Simulation summary

Q: What does r2SCAN meta-GGA give for cubic NiAl2 (Fm-3m, #225)?
A: The E_f is -0.45 eV/atom.

Q: What does r2SCAN meta-GGA give for NdTbS3 (Pnma)?
A: The shear modulus is 41 GPa and the modulus of elasticity is 107 GPa.

Q: What does r2SCAN meta-GGA give for tetragonal Cd2SnSiAs4 (I-4, #82)?
A: The density is 5.34 g/cm3, the energy relative to competing phases is 3 meV/atom and the atomization energy per atom is 2.89 eV/atom.

Q: What does r2SCAN meta-GGA give for CuGaSnS4 (I-4)?
A: The bulk modulus K is 45 GPa.